First-principles data

Calculations on a nearest-neighbor Si(Hf)–O(i) pair in monoclinic HfZrO4 (Pc, No. 7) (an ordered alloy) with HSE06 (remark: some electrons of Si_Hf–O_i(-4) may be the host's own; Si_Hf–O_i(-4) may not be converged) yield a net magnetic moment of the defect with charge -4 of 0 μ_B.
With DD-RSH-CAM, we obtain for the In(Cd) defect in cubic Cd3BeTe4 (P-43m, No. 215) (remark: further charges may be stable) an ε(+/−) − E_v of 2.09 eV and an E_c − ε(+/−) of 0.36 eV.